aqueous [NiF2(OH)(H2O)3]⁻ ion, distorted octahedral, triplet by ωB97M-V/SMD//B3LYP-D4 with no outer waters => Wiberg bond order from Ni to F 0.20, Wiberg bond order from Ni to hydroxide 0.25, lowest Wiberg bond order from Ni to water 0.11, highest Wiberg bond order from Ni to water 0.13